First-principles data

With HSE06 hybrid DFT, we obtain for tetragonal Pb2Cl5F [I4mm] (remark: doubtful: the cell and its end members may not have kept one structure) an excess enthalpy over a mechanical mixture of Fm-3m PbF3 and Fm-3m PbCl3 of -9.354 meV per atom.